{"compound": "glassy InGaZnO4", "system": "Ga atom (neighbours O at 1.84, 1.85 and 1.89 Å; nearest metal Zn at 2.90 Å; 1.97 Å from the defect) with the most spin in its sphere at an O vacancy holding one H (charge 0; as H on metal; the missing O was bonded to 1 In, 1 Ga and 2 Zn; nearest metals Ga at 2.0 Å, Zn at 2.2 Å, In at 2.3 Å, Zn at 2.4 Å and In at 3.5 Å)", "method": "LAK on r2SCAN geometries", "remark": "a learned potential made the glass; it may ionize in a larger cell; this form is never the stable one in HSE06", "s-like net spin within the atom's PAW radius [electrons]": 0.175, "l = 1 projected spin population in the atom's PAW augmentation sphere [electrons]": 0.119, "l = 2 spin population in the atom's PAW augmentation sphere [electrons]": -0.002}